TiTaCr4 (space group F-43m, cubic) was studied in MACE-MPA-0 (machine-learned potential), where its VRH shear modulus G equals 60.70 GPa, its VRH-averaged elastic modulus E equals 164.9 GPa, its C11 equals 258.6 GPa, its C12 equals 161.0 GPa, its C44 equals 70.26 GPa and its Poisson's ratio from the Hill-averaged bulk and shear moduli equals 0.358.
SrCa3S4 (space group P4/mmm, tetragonal) (-1.5% uniaxial strain along [110]) was studied in vdW-DF2, where its calculated minimum direct energy gap equals 2.546 eV.